{"formula": "the reaction cyclo[C(CH2CH3)(O)CCCHCHCH]* → CH3CH2C(O)CCCHCHCH* on Mo(321)", "xc": "RPBE//rev-vdW-DF2", "remark": "not checked against measurements", "surface reaction energy ΔE, each adsorbate in its own cell [eV]": -0.34}
{"formula": "non-crystalline In₂O₃", "case": "In atom (bonded to 5 O at 2.11 to 2.17 Å), defect-free, quenched sample 4", "xc": "HSE06 on r2SCAN geometries", "remark": "such values missed their lab check, which had only other elements; a learned potential made the glass", "¹¹⁵In C_Q [MHz]": 293}